Computed values

compound	symmetry	system	method	remark	result
the gas-phase dissociation SiMe(SiH3)⁻ → SiMe + SiH3⁻	-	-	ωB97M-V//ωB97X-D3(BJ)	not checked against measurements	dissociation energy at 0 K 2.38 eV
alpha-AlF3	R-3c	sulfur dopant on a fluorine site (S_F)	DD-RSH-CAM	this charge state isn't settled	distance from the S atom to its nearest neighbour, F (charge +1) 1.69 Å; displacement of the S atom from the lattice site (charge +1) 1.02 Å; distance from the S atom to its nearest neighbour, Al (charge 0) 2.22 Å; displacement of the S atom from the lattice site (charge 0) 0.81 Å; distance from the S atom to its nearest neighbour, Al (charge -1) 2.12 Å; displacement of the S atom from the lattice site (charge -1) 0.83 Å
amorphous 3:1:2 indium-gallium-zinc oxide	-	Ga atom (bonded to 5 O; 2.38 Å from the defect) at interstitial H (charge -1; as a hydroxyl; nearest metals Zn at 2.3 Å, Ga at 2.4 Å, Zn at 2.7 Å, In at 2.8 Å and Ga at 2.8 Å)	DFT (r2SCAN)	such values missed their lab check; a learned potential made the glass; it may ionize in a larger cell; metals trap two of the electrons, and in HSE06 such forms are almost never as stable as charge +1; includes a lasting rearrangement of the glass	quadrupole coupling C_Q of ⁷¹Ga -19.6 MHz; field-gradient asymmetry η 0.24
SiH2(CH3)2 on the (0001) surface of cobalt	-	-	optB88-vdW//rev-vdW-DF2	the same calculation in rev-vdW-DF2 missed its lab check; some starts fell apart, so it may be short-lived	adsorption energy (negative if bound) -0.39 eV; formation energy (against CH4(g), SiH4(g) and H2(g)) 0.07 eV
TiSi2	Fddd	Co on Si's site, with a the shortest axis and c the longest	r²SCAN + defect scattering theory	not checked against measurements; it's magnetic in only some functionals	residual resistivity in the dilute limit (averaged over directions) 20.2 μΩ cm per at.%; residual resistivity in the dilute limit (along a) 20.3 μΩ cm per at.%; residual resistivity in the dilute limit (along b) 18.2 μΩ cm per at.%; residual resistivity in the dilute limit (along c) 22.2 μΩ cm per at.%
Cl2 on the fully Si–H terminated 4H-SiC(0001) surface	-	molecular adsorption, coverage 1.02 nm⁻²	rev-vdW-DF2//r²SCAN+rVV10	not checked against measurements	adsorption energy (negative if bound) -0.18 eV
the reaction Si2H6* → SiH3SiH2* + H* on Mo(110) precovered with 2.7 N(CH3)2 per nm²	-	1.12 nm² cell	harmonic transition-state theory on rev-vdW-DF2	this method missed its lab check on clean surfaces' barriers; the layer rearranges into a higher form than its reference, and a lower one may exist; an adsorbate has partly split; an adsorbed state may be short-lived; no saddle was found on the path; may be too fast, as any rise to the separated fragments isn't counted; a reactant or product has no intact minimum; further bonds break past the saddle	log10 of the backward rate constant in s⁻¹ (300 °C, per site at unit coverages) -16.6
gas-phase reaction Al(N(CH3)2)2F → AlH(N(CH3)2)F + CH3NCH2	-	-	rev-vdW-DF2//PBE0-D3(BJ)	not checked against measurements	reaction enthalpy at 298 K 150.5 kJ/mol
Hf0.5Zr0.5O2:Sr (Pca2₁, 3.12% cation-site substitution, 1.56% of O sites vacant for charge balance)	-	(001) layer biaxially strained by -2%, one Zr16Hf15SrO63 quasirandom cell, no configurational averaging	r²SCAN+rVV10	-	mean Born effective charge of Sr 2.67 e; mean Born effective charge of Hf 5.23 e; mean Born effective charge of Zr 5.30 e; mean Born effective charge of O -2.63 e
a free-standing (001) film of 6 cation layers cut from monoclinic (P21/c) Hf0.5Zr0.5O2	-	Hf and Zr in alternate planes, with 1 H2O taken up on each face per 27 Å² cell	HSE06 on r²SCAN+rVV10 geometries	not checked against measurements; sensitive to the arrangement of H; the k-mesh can miss a band edge	ionisation energy (face with the higher vacuum level) 7.87 eV; ionisation energy (face with the lower vacuum level) 7.77 eV; electron affinity (face with the higher vacuum level) 2.36 eV; electron affinity (face with the lower vacuum level) 2.26 eV; calculated band gap (counting any surface states) 5.51 eV
AlAs	-	hydrogen dopant on an arsenic site (H_As), uncharged, H shifted off its lattice site, akin to an interstitial next to a vacancy, 1E20 defects per cm³	PBEsol (partly with r²SCAN force constants) + T-matrix and Boltzmann transport	the same calculation in r2SCAN missed its lab check	lattice thermal conductivity at 300 K (free paths limited by boundaries to 20 nm) 5.33 W/(m K); lattice thermal conductivity at 300 K (free paths limited by boundaries to 100 nm) 9.20 W/(m K); lattice thermal conductivity at 300 K (free paths limited by boundaries to 1000 nm) 14.3 W/(m K)
gaseous Mo(NMe2)2	-	name: bis(dimethylamido)molybdenum	ωB97M-V//ωB97X-D3(BJ)	not checked against measurements	vertical ionization energy 6.53 eV; adiabatic ionization energy 5.84 eV; vertical electron affinity 0.45 eV; adiabatic electron affinity 0.59 eV; anion vertical detachment energy 0.61 eV
Si	-	tantalum interstitial defect (Ta_i), charge 0, spin 1/2, about C3v symmetry, nucleus: Si with 4 Si at 2.32 to 2.48 Å and 1 Ta at 2.46 Å, 2.46 Å from the atom with the most spin, mean of 3 alike	r²SCAN on HSE06 geometries	sensitive to the k-mesh	net spin on the atom (in its Voronoi cell) 0.023 electrons
amorphous Si2N2O	-	one Kr atom, at one cell's lowest site, centred 3.21 Å from the nearest atom of the undisturbed glass, closest contact Kr to O 3.26 Å	PBE0-D3(BJ) on r²SCAN+rVV10 geometries	not checked against measurements; a learned potential made the glass	solution energy (from the free gas, negative if bound) -0.32 eV
the gas-phase ion-pair formation e⁻ + CFCl2I → CFClI⁺ + Cl⁻ + e⁻	-	-	B2GP-PLYP-D3(BJ)//ωB97X-D3(BJ)	not checked against measurements	thermochemical threshold energy at 0 K 7.41 eV
gas-phase reaction AlMe2Cl + NH3 → AlMeCl(NH2) + CH4	-	-	ωB97M(2)//PBE0-D3(BJ)	not checked against measurements	reaction enthalpy at 298 K -96.2 kJ/mol